We ran r2SCAN on HSE06 geometries on a defect pair of a Ti substitutional on Hf and a Zr substitutional on Hf (Ti_Hf–Zr_Hf) in baddeleyite-type HfO2 (charge -1, spin 1/2, about C1 symmetry, nucleus: O with 1 Ti at 2.03 Å, 1 Zr at 2.03 Å and 1 Hf at 2.09 Å, 2.03 Å from the atom with the most spin) and found that its quadrupole coupling eQVzz/h of ¹⁷O is -1.04 MHz and its net spin on the atom (in its Voronoi cell) is 0.013 electrons.